Relaxed structures from a DFT study of Rh(hfac)(CO)2 adsorbed on Rh(111) precovered with 23.5 B per nm²

They can include metastable forms and reference structures, such as a clean host or a free molecule. Learned potentials proposed many of the starting structures, and made any amorphous part.

A slab (B37C7F6HO4Rh101), relaxed in rev-vdW-DF2 with the first 50 atoms held:
156
Lattice="13.4753 0 0 -6.7377 11.67 0 0 0 27.5" pbc="T T F"
Rh 0 1.556 6
Rh 2.695 1.556 6
Rh 5.39 1.556 6
Rh 8.085 1.556 6
Rh 10.78 1.556 6
Rh -1.347 3.89 6
Rh 1.348 3.89 6
Rh 4.043 3.89 6
Rh 6.738 3.89 6
Rh 9.433 3.89 6
Rh -2.695 6.224 6
Rh 0 6.224 6
Rh 2.695 6.224 6
Rh 5.39 6.224 6
Rh 8.085 6.224 6
Rh -4.043 8.558 6
Rh -1.347 8.558 6
Rh 1.348 8.558 6
Rh 4.043 8.558 6
Rh 6.738 8.558 6
Rh -5.39 10.892 6
Rh -2.695 10.892 6
Rh 0 10.892 6
Rh 2.695 10.892 6
Rh 5.39 10.892 6
Rh 1.348 0.778 8.2
Rh 4.043 0.778 8.2
Rh 6.738 0.778 8.2
Rh 9.433 0.778 8.2
Rh 12.128 0.778 8.2
Rh 0 3.112 8.2
Rh 2.695 3.112 8.2
Rh 5.39 3.112 8.2
Rh 8.085 3.112 8.2
Rh 10.78 3.112 8.2
Rh -1.347 5.446 8.2
Rh 1.348 5.446 8.2
Rh 4.043 5.446 8.2
Rh 6.738 5.446 8.2
Rh 9.433 5.446 8.2
Rh -2.695 7.78 8.2
Rh 0 7.78 8.2
Rh 2.695 7.78 8.2
Rh 5.39 7.78 8.2
Rh 8.085 7.78 8.2
Rh -4.043 10.114 8.2
Rh -1.347 10.114 8.2
Rh 1.348 10.114 8.2
Rh 4.043 10.114 8.2
Rh 6.738 10.114 8.2
Rh 5.364 0.005 10.345
Rh 4.004 2.34 10.333
Rh 8.089 9.317 10.337
Rh 6.721 11.633 10.338
Rh 8.067 0.026 10.367
Rh 10.767 0.002 10.385
Rh 1.339 2.333 10.375
Rh 9.427 2.344 10.374
Rh 12.118 2.329 10.384
Rh 6.758 2.375 10.369
Rh -2.691 4.684 10.363
Rh 0 4.669 10.374
Rh 2.679 4.669 10.357
Rh 5.384 4.681 10.38
Rh 8.081 4.671 10.369
Rh -4.033 6.985 10.37
Rh -1.348 7.006 10.379
Rh 1.351 7.007 10.358
Rh 4.038 7.005 10.377
Rh 6.743 6.99 10.362
Rh -2.675 9.344 10.403
Rh 2.686 9.334 10.35
Rh 5.373 9.335 10.363
Rh -0.004 9.356 10.356
Rh -4.053 11.668 10.443
Rh 5.355 1.657 12.428
Rh 0.013 1.438 12.503
Rh 4.045 3.897 12.537
Rh -4.004 8.463 12.544
Rh 9.484 3.862 12.578
Rh 0.065 6.151 12.571
Rh 2.726 6.229 12.612
Rh 8.179 6.215 12.643
Rh 1.377 8.534 12.585
Rh 6.69 8.547 12.598
Rh -5.444 10.791 12.595
Rh -0.105 11.019 12.635
Rh 8.064 1.616 12.688
Rh 10.749 1.554 12.674
Rh -1.316 3.789 12.731
Rh 5.351 6.235 12.666
Rh -1.319 8.525 12.74
Rh 3.994 8.535 12.651
Rh 2.625 10.916 12.67
Rh 5.336 10.849 12.769
Rh 2.723 1.431 12.932
Rh 1.373 3.788 12.862
Rh -2.679 6.19 12.873
Rh 6.709 3.883 13.026
Rh -2.789 10.795 12.97
B 5.234 0.353 14.02
B -0.105 2.864 14.029
B 0.026 9.5 13.982
B -1.243 5.328 14.141
B 8.165 8.912 14.143
B 10.745 4.287 14.21
B 8.372 4.352 14.189
B 2.847 4.722 14.159
B 1.41 5.59 14.229
B 6.988 5.718 14.184
B 8.888 0.554 14.349
B 11.948 0.691 14.319
B 4.435 2.125 14.324
B 2.882 9.524 14.315
B 1.207 10.72 14.341
B 1.434 0.397 14.428
B 7.104 0.688 14.422
B 7.205 7.484 14.366
B -2.623 8.062 14.431
B 3.921 11.151 14.438
B -1.37 7.046 14.528
B 0.253 7.855 14.483
B 5.41 8.144 14.465
B -3.6 9.322 14.535
B 4.611 9.561 14.452
B -4.554 10.632 14.524
B 2.788 2.908 14.619
B 5.393 4.98 14.576
B -0.037 1.281 14.732
B 1.358 2.155 14.676
B 4.151 3.838 14.795
B 0.036 6.223 14.848
B 1.375 9.061 14.848
B 10.368 1.19 14.872
B 5.764 3.173 14.896
B 5.788 6.605 14.899
B 5.692 1.284 15.342
O 8.707 4.01 15.5
C 10.144 3.822 15.659
C 10.556 2.367 16.03
H 11.637 2.434 16.217
Rh 7.043 2.558 16.428
F -3.35 6.01 16.636
C 5.658 1.182 16.9
C 10.5 4.735 16.855
F -1.643 4.716 17.103
C 9.927 1.726 17.213
O 8.732 1.679 17.511
C 6.479 3.912 17.626
F 3.945 11.218 17.799
O 5.254 0.737 17.915
F 12.151 1.158 17.993
F 9.881 4.332 17.999
C 10.843 0.852 18.127
O 5.987 4.682 18.323
F 10.5 1.014 19.413

A slab (B37C7F6HO4Rh101), relaxed in rev-vdW-DF2 with the first 50 atoms held:
156
Lattice="13.4753 0 0 -6.7377 11.67 0 0 0 27.5" pbc="T T F"
Rh 0 1.556 6
Rh 2.695 1.556 6
Rh 5.39 1.556 6
Rh 8.085 1.556 6
Rh 10.78 1.556 6
Rh -1.347 3.89 6
Rh 1.348 3.89 6
Rh 4.043 3.89 6
Rh 6.738 3.89 6
Rh 9.433 3.89 6
Rh -2.695 6.224 6
Rh 0 6.224 6
Rh 2.695 6.224 6
Rh 5.39 6.224 6
Rh 8.085 6.224 6
Rh -4.043 8.558 6
Rh -1.347 8.558 6
Rh 1.348 8.558 6
Rh 4.043 8.558 6
Rh 6.738 8.558 6
Rh -5.39 10.892 6
Rh -2.695 10.892 6
Rh 0 10.892 6
Rh 2.695 10.892 6
Rh 5.39 10.892 6
Rh 1.348 0.778 8.2
Rh 4.043 0.778 8.2
Rh 6.738 0.778 8.2
Rh 9.433 0.778 8.2
Rh 12.128 0.778 8.2
Rh 0 3.112 8.2
Rh 2.695 3.112 8.2
Rh 5.39 3.112 8.2
Rh 8.085 3.112 8.2
Rh 10.78 3.112 8.2
Rh -1.347 5.446 8.2
Rh 1.348 5.446 8.2
Rh 4.043 5.446 8.2
Rh 6.738 5.446 8.2
Rh 9.433 5.446 8.2
Rh -2.695 7.78 8.2
Rh 0 7.78 8.2
Rh 2.695 7.78 8.2
Rh 5.39 7.78 8.2
Rh 8.085 7.78 8.2
Rh -4.043 10.114 8.2
Rh -1.347 10.114 8.2
Rh 1.348 10.114 8.2
Rh 4.043 10.114 8.2
Rh 6.738 10.114 8.2
Rh 5.364 0.005 10.345
Rh 4.004 2.34 10.333
Rh 8.089 9.317 10.337
Rh 6.721 11.633 10.338
Rh 8.068 0.026 10.368
Rh 10.767 0.002 10.385
Rh 1.34 2.333 10.374
Rh 9.426 2.344 10.374
Rh 12.118 2.329 10.384
Rh 6.759 2.375 10.37
Rh -2.691 4.684 10.362
Rh 0 4.669 10.374
Rh 2.679 4.67 10.356
Rh 5.385 4.681 10.38
Rh 8.081 4.67 10.369
Rh -4.033 6.984 10.37
Rh -1.348 7.006 10.379
Rh 1.351 7.007 10.358
Rh 4.038 7.005 10.377
Rh 6.743 6.991 10.362
Rh -2.675 9.343 10.403
Rh 2.686 9.335 10.35
Rh 5.373 9.336 10.363
Rh -0.004 9.356 10.356
Rh -4.053 11.669 10.443
Rh 5.355 1.657 12.429
Rh 0.013 1.438 12.504
Rh 4.045 3.897 12.536
Rh -4.003 8.463 12.544
Rh 9.486 3.861 12.577
Rh 0.066 6.151 12.57
Rh 2.727 6.23 12.612
Rh 8.18 6.213 12.643
Rh 1.378 8.534 12.585
Rh 6.691 8.547 12.598
Rh -5.445 10.791 12.595
Rh -0.105 11.019 12.634
Rh 8.064 1.616 12.69
Rh 10.749 1.554 12.674
Rh -1.314 3.788 12.729
Rh 5.352 6.236 12.666
Rh -1.318 8.525 12.739
Rh 3.995 8.536 12.651
Rh 2.626 10.918 12.673
Rh 5.335 10.85 12.77
Rh 2.723 1.431 12.933
Rh 1.375 3.788 12.861
Rh -2.678 6.19 12.872
Rh 6.71 3.883 13.025
Rh -2.79 10.794 12.966
B 5.232 0.348 14.018
B -0.104 2.865 14.028
B 0.026 9.499 13.98
B -1.242 5.328 14.14
B 8.166 8.911 14.143
B 8.375 4.35 14.187
B 10.749 4.283 14.208
B 2.848 4.722 14.158
B 1.411 5.59 14.229
B 6.99 5.716 14.186
B 11.945 0.696 14.318
B 4.43 2.122 14.324
B 2.882 9.524 14.315
B 1.206 10.72 14.341
B 1.433 0.396 14.428
B 8.887 0.555 14.353
B 7.102 0.688 14.425
B 7.205 7.484 14.366
B -2.621 8.064 14.43
B 3.922 11.154 14.439
B -1.37 7.046 14.526
B 0.254 7.855 14.482
B 5.41 8.144 14.464
B -3.6 9.322 14.535
B 4.611 9.562 14.452
B -4.554 10.632 14.523
B 2.786 2.909 14.619
B 5.393 4.979 14.572
B -0.038 1.282 14.732
B 1.358 2.154 14.678
B 4.152 3.836 14.793
B 0.036 6.223 14.848
B 1.375 9.061 14.847
B 10.366 1.192 14.879
B 5.764 3.167 14.889
B 5.788 6.604 14.897
B 5.685 1.277 15.343
O 8.712 4.002 15.498
C 10.15 3.82 15.659
C 10.558 2.362 16.039
H 11.642 2.43 16.227
Rh 7.046 2.546 16.415
F -3.363 6.016 16.618
C 10.496 4.745 16.849
C 5.656 1.179 16.9
F -1.649 4.737 17.103
C 9.929 1.761 17.247
O 8.732 1.687 17.523
F 11.609 0.091 17.584
C 6.485 3.912 17.604
O 5.259 0.741 17.921
F 9.871 4.349 17.993
C 10.906 1.052 18.233
O 5.992 4.691 18.289
F 11.789 1.956 18.718
F 10.258 0.492 19.255

A slab (B37C7F6HO4Rh101), relaxed in rev-vdW-DF2 with the first 50 atoms held:
156
Lattice="13.4753 0 0 -6.7377 11.67 0 0 0 27.5" pbc="T T F"
Rh 0 1.556 6
Rh 2.695 1.556 6
Rh 5.39 1.556 6
Rh 8.085 1.556 6
Rh 10.78 1.556 6
Rh -1.347 3.89 6
Rh 1.348 3.89 6
Rh 4.043 3.89 6
Rh 6.738 3.89 6
Rh 9.433 3.89 6
Rh -2.695 6.224 6
Rh 0 6.224 6
Rh 2.695 6.224 6
Rh 5.39 6.224 6
Rh 8.085 6.224 6
Rh -4.043 8.558 6
Rh -1.347 8.558 6
Rh 1.348 8.558 6
Rh 4.043 8.558 6
Rh 6.738 8.558 6
Rh -5.39 10.892 6
Rh -2.695 10.892 6
Rh 0 10.892 6
Rh 2.695 10.892 6
Rh 5.39 10.892 6
Rh 1.348 0.778 8.2
Rh 4.043 0.778 8.2
Rh 6.738 0.778 8.2
Rh 9.433 0.778 8.2
Rh 12.128 0.778 8.2
Rh 0 3.112 8.2
Rh 2.695 3.112 8.2
Rh 5.39 3.112 8.2
Rh 8.085 3.112 8.2
Rh 10.78 3.112 8.2
Rh -1.347 5.446 8.2
Rh 1.348 5.446 8.2
Rh 4.043 5.446 8.2
Rh 6.738 5.446 8.2
Rh 9.433 5.446 8.2
Rh -2.695 7.78 8.2
Rh 0 7.78 8.2
Rh 2.695 7.78 8.2
Rh 5.39 7.78 8.2
Rh 8.085 7.78 8.2
Rh -4.043 10.114 8.2
Rh -1.347 10.114 8.2
Rh 1.348 10.114 8.2
Rh 4.043 10.114 8.2
Rh 6.738 10.114 8.2
Rh 4.04 2.35 10.347
Rh 10.764 4.664 10.343
Rh 6.742 6.997 10.334
Rh 2.7 0.013 10.387
Rh -1.349 2.343 10.357
Rh 1.346 2.343 10.373
Rh 6.733 2.341 10.383
Rh 9.42 2.318 10.353
Rh 8.066 4.64 10.353
Rh -0.003 4.665 10.38
Rh 2.686 4.666 10.358
Rh 5.39 4.676 10.372
Rh -4.042 7.013 10.357
Rh -1.364 7.006 10.364
Rh 1.337 7.011 10.361
Rh 4.061 7.006 10.369
Rh -2.693 9.331 10.416
Rh -0.017 9.329 10.356
Rh 2.692 9.34 10.363
Rh 5.397 9.34 10.363
Rh -5.386 9.354 10.393
Rh -1.364 11.664 10.372
Rh 1.346 11.664 10.383
Rh 4.045 11.666 10.405
Rh 6.737 11.664 10.387
Rh -0.011 1.547 12.54
Rh 5.404 1.563 12.53
Rh 4.074 3.922 12.531
Rh 8.161 6.14 12.488
Rh 8.087 1.594 12.641
Rh 10.774 1.565 12.633
Rh 9.471 3.809 12.563
Rh -2.714 6.198 12.646
Rh 0.045 6.175 12.566
Rh 2.744 6.274 12.572
Rh 3.99 8.538 12.573
Rh 1.371 8.562 12.601
Rh 6.711 8.571 12.616
Rh -0.04 10.949 12.585
Rh -1.373 3.85 12.655
Rh 5.376 6.216 12.729
Rh -5.395 10.899 12.72
Rh 5.399 10.873 12.748
Rh 2.704 1.607 12.762
Rh 6.781 3.9 12.849
Rh -4.069 8.521 12.762
Rh -2.729 10.921 12.768
Rh 1.336 3.867 12.883
Rh -1.382 8.554 12.922
Rh 2.689 10.937 12.852
B 7.052 7.032 13.898
B 2.884 4.863 14.118
B 7.908 9.341 14.068
B 0.026 9.466 14.072
B 1.286 0.821 14.178
B 10.69 4.7 14.226
B 1.462 5.734 14.16
B -1.304 6.672 14.188
B -2.791 9.468 14.198
B 6.903 0.659 14.269
B 11.862 0.72 14.342
B 9.021 4.913 14.294
B -2.864 7.53 14.298
B 2.963 9.371 14.321
B 3.937 0.593 14.418
B 4.117 2.294 14.395
B -0.248 3.432 14.388
B 5.562 7.796 14.405
B 4.752 9.218 14.408
B 1.099 10.72 14.402
B 8.572 0.625 14.516
B 10.178 0.684 14.521
B 5.615 3.096 14.456
B 7.462 5.402 14.459
B 0.205 7.762 14.457
B 4.225 10.794 14.479
B 5.676 4.819 14.623
B -4.218 11.355 14.646
B -0.23 1.588 14.691
B 2.621 3.171 14.695
B -1.169 4.83 14.702
B 5.484 1.389 14.759
B 1.139 2.495 14.787
B 4.134 3.969 14.766
B 1.415 8.987 14.833
B 0.054 6.098 14.886
B 6.191 6.361 15.159
O 7.855 9.451 15.462
C -3.164 9.369 15.745
C -4.422 10.246 15.82
C -3.277 7.791 15.892
O 9.004 7.111 15.996
H -2.39 9.781 16.412
Rh 7.243 7.701 16.763
C -2.404 7.342 17.081
F -1.15 7.88 17.057
F -2.27 6.003 17.165
C -4.71 10.846 17.194
F -5.863 11.553 17.205
C 5.604 8.328 17.424
F -3.706 11.668 17.569
O 4.626 8.729 17.87
C 7.304 6.41 18.079
F -2.976 7.755 18.245
F -4.83 9.89 18.161
O 7.324 5.579 18.869
